DFT results

monoclinic Ca4PSbBr2 in #10; PET-OMAD-S (machine-learned potential); E_f: -1.52 eV atom⁻¹